Crystal	Symmetry	Functional	Remark	Formation energy per atom [eV/atom]
vacancy-ordered double perovskite cesium hexabromostannate	Fm$\bar{3}$m, cubic	LDA	doubtful: it includes the strain energy of another functional's geometry	-1.6